Computed values

When a neutral nitrogen vacancy (V_N) in cubic InAl₃N₄ (P4̄3m) (32-atom supercell) is calculated with DFT-r2SCAN, the average outward displacement of the defect's nearest neighbors is -0.001 angstrom and the max. displacement of host atoms is 0.445 angstrom. We ran DFT-r2SCAN on a neutral carbon vacancy (V_C) in rhombohedral NbTaC₂ (R3̄m) (28-atom supercell) and found that its average outward displacement of the defect's nearest neighbors is 0.105 angstrom and its max. displacement of host atoms is 0.111 angstrom.